DFT results

Within GGA-PBEsol, ZnCoCs₆Cl₁₀ (I-42m) (pressure: 1.5 GPa) is found to have a change in volume of -8.326 %.
Within GGA-PBE, Mn₂GdSb₂ (P-3m1) (pressure: 6 GPa) is found to have a change in volume of -13.17 %.
Within GGA-PBEsol, hexagonal-diamond Ge (pressure: 1.5 GPa) is found to have a change in volume of -2.169 %.
PbMgF₆ (P4/mmm) (pressure: 3 GPa) was studied in r²SCAN, where its change in volume equals -4.121 %.
HfCo₂Si₂ (I4/mmm) (pressure: 8 GPa) was studied in GGA-PBE, where its change in volume equals -3.765 %.
Within r²SCAN, GaInY₂O₆ (R3) (pressure: 16 GPa) is found to have a change in volume of -8.086 %.
Zn₂MgS₂Se (P3m1) (pressure: 4 GPa) was studied in GGA-PBE, where its change in volume equals -5.696 %.
Ru₅Nb₂Ta₂Ti (P4/mmm) (pressure: 5 GPa) was studied in r²SCAN, where its change in volume equals -1.968 %.
ZnSiN₂ (R3m) (pressure: 3 GPa) was studied in PBE+D3(BJ), where its change in volume equals -1.586 %.
Zn₃Cd₂SeTe₄ (R3m) (pressure: 2 GPa) was studied in r²SCAN, where its change in volume equals -3.749 %.
V₂Nb₃N₅ (R-3m) (pressure: 4 GPa) was studied in GGA-PBEsol, where its change in volume equals -1.177 %.
SnZn₅ (R32) (pressure: 15 GPa) was studied in GGA-PBE, where its change in volume equals -17.98 %.
TaSbO₅ (I4mm) (pressure: 5 GPa) was studied in GGA-PBEsol, where its change in volume equals -3.858 %.
TiW₃ZrC₅ (R3m) (pressure: 3 GPa) was studied in GGA-PBEsol, where its change in volume equals -0.884 %.
Within GGA-PBEsol, IrCoGe (P63/mmc) (at 6 GPa) is found to have a change in volume of -2.145 %.
Within GGA-PBEsol, Ga₂In₃P₄As (R3m) (pressure: 4 GPa) is found to have a change in volume of -5.012 %.